## amorphous In-Ga-Zn oxide (In:Ga:Zn = 4:1:1), In atom (bonded to 5 O; 3.31 Å from the defect) at an O vacancy with one H 2.6 Å away (charge -1; as H on metal; the missing O was bonded to 3 In and 1 Zn; the metals nearest to the vacant site are Ga at 1.7 Å, In at 1.7 Å, In at 2.5 Å, In at 2.9 Å and Zn at 3.2 Å)
HSE06 on r2SCAN geometries results
remark: such values missed their lab check, which had only other elements; a learned potential made the glass; metals trap two of the electrons, and in HSE06 such forms are almost never as stable as charge +1; the sign means little, as η is near 1
¹¹⁵In NQCC (C_Q): 69 MHz

## indium gallium oxide (amorphous, 1 In per 1 Ga), In atom (bonded to 5 O and 1 H; to 6 O without the defect; 1.97 Å from the defect) at an O vacancy holding one H (charge -1; as H on metal; the missing O was bonded to 4 In; nearest metals In at 2.0 Å, In at 2.1 Å, In at 2.3 Å, In at 2.4 Å and In at 3.8 Å)
LAK on r2SCAN geometries results
remark: such values missed their lab check, which had only other elements; a learned potential made the glass; it may ionize in a larger cell; metals trap two of the electrons, and in HSE06 such forms are almost never as stable as charge +1
¹¹⁵In NQCC (C_Q): -248 MHz

## amorphous In-Zn oxide (In:Zn = 5:1), In atom (bonded to 5 O; 2.70 Å from the defect) at an O vacancy (charge +2; the missing O was bonded to 4 In; nearest metals In at 2.3 Å, In at 2.7 Å, In at 2.7 Å, In at 2.9 Å and In at 3.5 Å)
DFT-r2SCAN results
remark: such values missed their lab check, which had only other elements; a learned potential made the glass; includes a lasting rearrangement of the glass
¹¹⁵In NQCC (C_Q): 417 MHz
electric field gradient asymmetry parameter: 0.44

## amorphous InGaZnO_x (In/Ga/Zn molar ratio 3/2/1), In atom (bonded to 5 O at 2.00 to 2.32 Å), defect-free, melt-quenched sample 5
LAK on r2SCAN geometries results
remark: such values missed their lab check, which had only other elements; a learned potential made the glass
¹¹⁵In NQCC (C_Q): -291 MHz

## amorphous InGaZnO_x (In/Ga/Zn molar ratio 2/1/1), In atom (bonded to 6 O; 2.88 Å from the defect) at interstitial H (charge +1; as a hydroxyl; nearest metals In at 2.5 Å, In at 2.5 Å, Ga at 2.5 Å, Ga at 2.5 Å and In at 2.9 Å)
DFT-r2SCAN results
remark: such values missed their lab check, which had only other elements; a learned potential made the glass
¹¹⁵In NQCC (C_Q): 220 MHz
electric field gradient asymmetry parameter: 0.40

## indium gallium oxide (amorphous, 3 In per 1 Ga), In atom (bonded to 5 O at 2.09 to 2.22 Å) (the higher in coupling of 2 such), defect-free, melt-quenched sample 6
r2SCAN with semicore states results
remark: such values missed their lab check, which had only other elements; a learned potential made the glass
¹¹⁵In NQCC (C_Q): 233 MHz

## amorphous InGaZnO_x (In/Ga/Zn molar ratio 1/4/1), In atom (bonded to 5 O; to 6 O without the defect; 2.35 Å from the defect) at an O vacancy (charge +2; the missing O was bonded to 1 In, 2 Ga and 1 Zn; nearest metals Ga at 1.9 Å, Zn at 2.2 Å, In at 2.3 Å, Ga at 2.4 Å and Ga at 3.5 Å)
DFT-r2SCAN results
remark: such values missed their lab check, which had only other elements; a learned potential made the glass; includes a lasting rearrangement of the glass
¹¹⁵In NQCC (C_Q): 92 MHz
electric field gradient asymmetry parameter: 0.39

## indium zinc oxide (amorphous, 2 In per 1 Zn), In atom (bonded to 5 O and 1 H; to 5 O without the defect; 1.98 Å from the defect) at two interstitial H from a split H2 (charge 0; as one H on metal and a hydroxyl; the metals nearest to either H are Zn at 1.8 Å, In at 2.0 Å, Zn at 2.5 Å, In at 2.6 Å and In at 2.6 Å)
DFT-r2SCAN results
remark: such values missed their lab check, which had only other elements; a learned potential made the glass
¹¹⁵In NQCC (C_Q): -134 MHz
electric field gradient asymmetry parameter: 0.49